- amorphous SiO2 with 4.1 OH per nm², reaction Mo(CO)6 → Mo(CO)5* + CO at a full inhibitor layer of octylphosphonic acid (bound by OctPO3H2 + OH* → PC8H18O3* + H2O; 4.1 per nm²), less one molecule per cell,, 1.45 nm² cell: rev-vdW-DF2//r²SCAN+rVV10 (remark: not checked against measurements; an unconfirmed saddle; one patch of a glass that a learned potential made; the reference layer relaxed to a lower form; the slab has a lower form) transition-state energy (relative to the separated reactants) 1.68 eV, activation barrier (from the adsorbed state) 2.11 eV, shift of the transition-state energy by the inhibitor (inhibited less uninhibited surface, each at its best site) 1.16 eV
- non-crystalline HfO2 with 6.7 surface OH groups per square nanometer, reaction O-H* + HfCp(OMe)3 → O-Hf(C5H5)(OMe)2* + MeOH (HfCp(OMe)3 = (cyclopentadienyl)trimethoxohafnium) at a full inhibitor layer of aniline (bound by aniline + OH* → C6H6N* + H2O; 4.2 per nm²), 1.19 nm² supercell: r²SCAN+rVV10 (remark: not checked against measurements; a surface atom is drawn up, over an unknown barrier; an unconfirmed saddle; one patch of a glass that a learned potential made) transition-state energy (relative to the separated reactants) 1.56 eV, activation barrier (from the adsorbed state) 2.29 eV, shift of the transition-state energy by the inhibitor (inhibited less uninhibited surface, each at its best site) 3.56 eV
- bare Ru(0001), reaction Hf(NMe2)4 → C8H23HfN4* + H* (by C-H scission; Hf(NMe2)4 = tetrakis(dimethylamido)hafnium) at a full inhibitor layer of pentanenitrile (bound by BuCN → C5H8N* + ½ H2; 2.5 per nm²), 1.57 nm² cell: optB88-vdW//r²SCAN+rVV10 (remark: not checked against measurements) transition-state energy (relative to the separated reactants) -0.32 eV, activation barrier (from the adsorbed state) 0.68 eV, shift of the transition-state energy by the inhibitor (inhibited less uninhibited surface, each at its best site) 2.40 eV, reaction energy (from the separated reactants to the adsorbed products) -0.75 eV
- bare TiN(100), reaction MoCl5 → MoCl5* (between the inhibitors) at a full inhibitor layer of 1,2-ethanedithiol (bound by ethanedithiol → C2H5S2* + ½ H2; 3.4 per nm²), 1.78 nm² cell: r²SCAN+rVV10 (remark: not checked against measurements; the inhibitors move aside, over an unknown barrier; the reference layer relaxed to a lower form; the top may be a constrained point on the way into the layer) transition-state energy (relative to the separated reactants) -1.57 eV
- pristine Cu(111), reaction HfCp(NMe2)3 → C11H22HfN3* + H* (by C-H scission; HfCp(NMe2)3 = (cyclopentadienyl)tris(dimethylamido)hafnium) at a full inhibitor layer of thiophene (bound by thiophene → C4H3S* + ½ H2; 4.7 per nm²), less one molecule per cell,, 1.48 nm² supercell: rev-vdW-DF2//r²SCAN+rVV10 (remark: not checked against measurements) transition-state energy (relative to the separated reactants) 0.37 eV, activation barrier (from the adsorbed state) 0.98 eV, shift of the transition-state energy by the inhibitor (inhibited less uninhibited surface, each at its best site) 0.71 eV
- pristine W(110), reaction [C4H9S]* + Mo(NtBu)2(NMe2)2 → NMe2* + [C4H9S]Mo(NtBu)2(NMe2) (Mo(NtBu)2(NMe2)2 = bis(tert-butylimido)bis(dimethylamido)molybdenum) at a full inhibitor layer of butanethiol (bound by BuSH → C4H9S* + ½ H2; 6.1 per nm²), 1.48 nm² supercell: rev-vdW-DF2//r²SCAN+rVV10 (remark: not checked against measurements; an inhibitor lifts off the surface, over an unknown barrier; from a constrained structure, not a true saddle) transition-state energy (relative to the separated reactants) 8.40 eV, activation barrier (from the adsorbed state) 8.91 eV
- amorphous Si3N4 with 4.3 NH2 and 4.3 NH per nm², reaction N-H* + Ru(EtCp)2 → N-Ru(EtCp)* + EtCpH (Ru(EtCp)2 = bis(ethylcyclopentadienyl)ruthenium) at a full inhibitor layer of phenol (bound by phenol → C6H5O* + H*; 1.7 per nm²), less one molecule per cell,, 1.16 nm² cell: HSE06-D3(BJ)//r²SCAN+rVV10 (remark: not checked against measurements; an unconfirmed saddle; its edge-sharing tetrahedra may be unusually reactive; one patch of a glass that a learned potential made; the slab has a lower form) transition-state energy (relative to the separated reactants) 1.27 eV, activation barrier (from the adsorbed state) 2.63 eV, shift of the transition-state energy by the inhibitor (inhibited less uninhibited surface, each at its best site) -0.41 eV
- pristine Mo(110), reaction Mo(CO)6 → Mo(CO)5* + CO* at a full inhibitor layer of butyltrihydroxysilane (bound by Si(nBu)(OH)3 → SiC4H11O3* + ½ H2; 5.2 per nm²), 1.54 nm² supercell: rev-vdW-DF2//r²SCAN+rVV10 (remark: not checked against measurements; an inhibitor lifts off the surface, over an unknown barrier; from a constrained structure, not a true saddle; includes a rearrangement of the surface; other bonds change too; the inhibitors move aside, over an unknown barrier; the reference layer relaxed to a lower form) transition-state energy (relative to the separated reactants) 6.54 eV, activation barrier (from the adsorbed state) 6.87 eV, shift of the transition-state energy by the inhibitor (inhibited less uninhibited surface, each at its best site) 11.16 eV